DFT results

| Compound | Symmetry | Functional | Remark | Result |
|---|---|---|---|---|
| Ca<sub>4</sub>H<sub>8</sub>N<sub>2</sub> | Cm, No. 8 | G0W0 with the Bethe-Salpeter equation (from r2SCAN) | estimated for the indirect exciton, with the direct one at 4.10 eV | computed G0W0+BSE optical gap 3.17 eV |
| C<sub>4</sub>H<sub>2</sub>BN | R3m, No. 160 | G0W0 with the Wannier-Mott model (from r2SCAN) | estimated for the indirect exciton, with the direct one at 5.19 eV, and with the binding by the Wannier-Mott model | computed G0W0+BSE optical gap 4.63 eV |
| orthorhombic HfCaO<sub>3</sub> | Pnma, No. 62 | G0W0 with the Bethe-Salpeter equation (from r2SCAN) | - | computed G0W0+BSE optical gap 6.35 eV; lowest direct exciton energy (G0W0+BSE) 6.35 eV; computed binding energy of the exciton associated with the optical gap 0.53 eV |
| AgMg2GaSe4 | Pmn21 | G0W0 with the Wannier-Mott model (from r2SCAN) | with the binding by the Wannier-Mott model | computed G0W0+BSE optical gap 2.97 eV; lowest direct exciton energy (G0W0+BSE) 2.97 eV |
| inverse spinel SnCd<sub>2</sub>O<sub>4</sub> | Imma, No. 74 | G0W0 with the Bethe-Salpeter equation (from r2SCAN) | - | computed G0W0+BSE optical gap 1.88 eV; lowest direct exciton energy (G0W0+BSE) 1.91 eV; computed binding energy of the exciton associated with the optical gap 0.16 eV |
| LiYH4 | Pban | G0W0 with the Bethe-Salpeter equation (from r2SCAN) | estimated for the indirect exciton, with the direct one at 4.11 eV | computed G0W0+BSE optical gap 3.71 eV |